MnHoCsCl₆ [P312, trigonal] | r2SCAN+U+rVV10 | average partial charge on cesium by Bader partitioning: 0.90 e | average partial charge on holmium by Bader partitioning: 2.13 e | average partial charge on manganese by Bader partitioning: 1.46 e | average partial charge on chlorine by Bader partitioning: -0.75 e
C<sub>8</sub>H<sub>9</sub>FN<sub>6</sub>O [P-1] | r2SCAN + spin-orbit coupling | energy separation of the spin-split valence bands: 0.00 meV | spin-splitting parameter α of the valence band: 0.00 eV Å | conduction band spin-splitting energy: 0.00 meV | linear spin-splitting coefficient of the conduction band: 0.00 eV Å
La<sub>2</sub>CoNi [P2<sub>1</sub>/m] | r2SCAN | Fermi-level DOS projected onto La 5d orbitals (per eV per La atom): 0.68 | Fermi-level DOS projected onto La 4f orbitals (per eV per La atom): 0.066 | Fermi-level DOS projected onto Co 3d orbitals (per eV per Co atom): 0.58 | Fermi-level DOS projected onto Ni 3d orbitals (per eV per Ni atom): 0.35
Y<sub>3</sub>Co<sub>2</sub>Pd [P4/mmm] | r2SCAN | L*: 75 | CIE 1976 a* coordinate: -1 | CIELAB b*: 4 | C* (CIELAB color): 4